(110)-oriented NaPbIrH6 surface [F-43m], thickness t = 5.2 Å; PBEsol; ionization potential (IP) 4.73 eV
(010)-oriented BaGaTaO5 surface [C2/c], thickness t = 9.4 Å; PBEsol; ionization potential (IP) 5.21 eV
Ta4FePt [P4/mcc], neutral Pt_Ta, periodic cell with 24 atoms; PBEsol; electronic DOS in a window of about ±0.4 eV centered on the Fermi energy 0.894 states/eV per atom
BaYAgSSe2 [Cmcm]; vdW-DF3-opt2; calculated largest energy gap near the Fermi level 1.380 eV; calculated electronic gap between occupied and empty levels 1.380 eV